{"compound": "La₄InSn₃", "space_group": "Pmm2", "method": "r2SCAN", "La 5d projected DOS at the Fermi level (states/eV per La atom)": 0.86, "La 4f projected DOS at the Fermi level (states/eV per La atom)": 0.061, "In 5s projected DOS at the Fermi level (states/eV per In atom)": 0.017, "In 5p projected DOS at the Fermi level (states/eV per In atom)": 0.28, "Sn 5s projected DOS at the Fermi level (states/eV per Sn atom)": 0.011, "Sn 5p projected DOS at the Fermi level (states/eV per Sn atom)": 0.23}
{"compound": "Ge2S3", "space_group": "Pnma", "method": "r2SCAN+rVV10", "K_0 [GPa]": 30}
{"compound": "WMo", "space_group": "C2/m", "method": "r2SCAN", "stiffness matrix element C11 [GPa]": 508, "stiffness matrix element C12 [GPa]": 183, "stiffness matrix element C13 [GPa]": 199, "stiffness matrix element C22 [GPa]": 525, "stiffness matrix element C23 [GPa]": 180, "stiffness matrix element C33 [GPa]": 511}
{"compound": "Eu2Ta2O7", "space_group": "Cmcm", "method": "r2SCAN", "ε″ (interband, 0.5 eV)": 6.3, "ε″ (interband, 0.75 eV)": 8.3, "ε″ (interband, 1 eV)": 3.6, "ε″ (interband, 1.25 eV)": 2.8, "ε″ (interband, 1.5 eV)": 1.5, "ε″ (interband, 2 eV)": 1.3}